Formula & Space group & System & Theory & Remark & Result \\
\hline
surface reaction CCHCHC_ads → CCHCC_ads + H_ads on single-crystal Mo(110) & - & - & rev-vdW-DF2 & - & transition-state C–H bond length for the bond being broken 1.43 angstrom; magnitude of the imaginary frequency at the transition state in the rigid-slab approximation 772 1/cm; net Bader charge of the adsorbate at the transition state -2.01 e; zero-point energy correction to the forward activation energy -0.14 eV \\
CH3F/Ge(100) adsorption system, bare p(2×2) substrate with buckled dimers & - & 0.78 intact molecules per nm² & r2SCAN+rVV10 & - & net atoms-in-molecules (Bader) charge on the adsorbate -0.02 e; shift in the local vacuum level above the surface upon adsorption -0.27 eV \\
antipolar orthorhombic (Pbca) ZrO2 with Ge on 6.25% of the cation sites & - & clamped to the polar phase's (001) plane at -1% biaxial strain, in its own lowest orientation, one quasi-random Zr30Ge2O64 cell & r²SCAN & not checked against measurements & short lattice constant of the pseudocubic cell 5.003 angstrom; second-longest pseudocubic lattice parameter 5.085 angstrom; longest pseudocubic lattice parameter 5.265 angstrom \\
gaseous RhOCl2 & - & name: dichlorooxorhodium & r2SCAN-D4//ωB97X-D3(BJ) & not checked against measurements & VIE 10.08 eV; E(neutral) − E(anion) with both at the neutral equilibrium geometry 2.53 eV; adiabatic electron affinity 3.22 eV; anion VDE 3.79 eV \\
bare monoclinic HfO2(001) & - & ordered monolayer of the alcohol C4H10O (R-OH → RO* + H*, R = butyl, H* on a surface anion) & r2SCAN+rVV10 on rev-vdW-DF2 geometries & this kind of calculation missed its lab check & grafting density σ with the lower energy per molecule (tested at 2.53 and 3.79) 2.53 molecules/nm² \\
wurtzite AlN & P63mc & B on Al's site next to O on N's site, charge +1, atom: N with 1 B at 1.53 Å and 3 Al at 1.96 to 1.98 Å, 1.5 Å from the defect & PBEsol ΔSCF on r2SCAN geometries & such values missed their lab check & N 1s XPS chemical shift relative to the defect-free host 1.25 eV \\
atomic C adlayer on Rh(111) & - & periodic surface cell of 1.01 square nanometres & optB88-vdW//rev-vdW-DF2 & the surface itself rearranges & average formation energy per adsorbate at a coverage of 12.9 nm⁻², relative to gas-phase CH4 and H2 2.67 eV \\
amorphous In-Ga-Zn oxide (In:Ga:Zn = 3:1:1) & - & Zn atom (bonded to 4 O at 1.91 to 2.11 Å), defect-free, quenched sample 4 & r2SCAN with semicore states & such values missed their lab check; a learned potential made the glass; the sign means little, as η is near 1 & ⁶⁷Zn C_Q 18.5 MHz \\
gas-phase dissociation SiF3(NEtMe) → SiF2(NEtMe) + F & - & - & B2GP-PLYP-D3(BJ)//ωB97X-D3(BJ) & not checked against measurements & BDE at 0 K 6.92 eV \\
α-cristobalite SiO2(101) with 4.9 single silanols per nm² & - & reaction O-H* + Si2Cl6 → O-SiCl3* + SiHCl3 (first ligand exchange; SiCl3 = trichlorosilyl), 1.63 nm² cell & HSE06-D3(BJ)//r2SCAN+rVV10 with a CCSD(T) cluster correction & not checked against measurements & reactant E_ad (negative for exothermic adsorption) -0.67 eV; reaction energy after byproduct desorption, relative to the separated reactants -1.58 eV; energy of reaction with all products still adsorbed, relative to the isolated reactants -1.95 eV; energy required to desorb the gaseous product 0.36 eV \\
free pair of neutral phosphorus and cadmium atoms & - & spin-polarized (unrestricted), lowest state found & scalar-relativistic r2SCAN & - & expectation value of the total spin-squared operator S² at r = 0.6 Å 0.75; expectation value of the total spin-squared operator S² at r = 0.7 Å 0.75; expectation value of the total spin-squared operator S² at r = 0.8 Å 0.76; expectation value of the total spin-squared operator S² at r = 0.9 Å 0.76; expectation value of the total spin-squared operator S² at r = 1 Å 0.76; expectation value of the total spin-squared operator S² at r = 1.1 Å 0.76 \\
aqueous [Pd(NH2OH)2(H2O)2]²⁺ & - & square planar, singlet, ligand bound by 2 amine N, protonated at O on N ×2; ligand, in any protonation state: hydroxylamine & ωB97M-V/SMD//B3LYP-D4 with 12 explicit outer waters & - & sum of IAO charges on the outer-shell water molecules 0.58 e \\
gas-phase ion-pair formation e⁻ + Al(EtCp)Me2 → Al(EtCp)Me⁺ + CH3⁻ + e⁻ & - & - & r2SCAN-D4//ωB97X-D3(BJ) & not checked against measurements & thermochemical reaction threshold ΔE(0 K) 8.12 eV \\
CH3F adsorbate on NiSi2(111), Si-terminated & - & - & detailed balance with unit sticking on optB88-vdW//rev-vdW-DF2 & the same calculation in rev-vdW-DF2 missed its lab check on binding energies & common logarithm of the desorption rate coefficient k_des in s⁻¹ at 200 °C 12.0; common logarithm of the desorption rate coefficient k_des in s⁻¹ at 300 °C 12.2; common logarithm of the desorption rate coefficient k_des in s⁻¹ at 400 °C 12.3 \\
step in which adsorbed CH2C and adsorbed O react to give adsorbed CHC and adsorbed OH on Ir(211) & - & - & harmonic transition-state theory on optB88-vdW//rev-vdW-DF2 & the same calculation in rev-vdW-DF2 missed its lab check on barriers; a lower path, on which other bonds change too, may exist & log10 of the forward rate constant in site⁻¹ s⁻¹ at 200 °C and unit coverages -3.9; log10 of the forward rate constant in site⁻¹ s⁻¹ at 300 °C and unit coverages -0.9; log10 of the forward rate constant in site⁻¹ s⁻¹ at 400 °C and unit coverages 1.2; log₁₀(k_−1/s⁻¹), reverse step, per site with θ = 1 for each reacting adsorbate, T = 300 °C -3.1 \\
C on B's site beside an adatom of H in free-standing monolayer h-BN & - & - & HSE06 & such sites, shapes and spins missed their lab check & q_Bader(C), charge state 0 1.05 e; d(H–C) to the nearest neighbour at q = 0 1.10 angstrom; q_Bader(H), charge state 0 0.00 e; total magnetic moment (spin only) in charge state -1 1 Bohr magnetons; d(C–N) to the nearest neighbour at q = -1 1.38 angstrom; q_Bader(C), charge state -1 1.19 e \\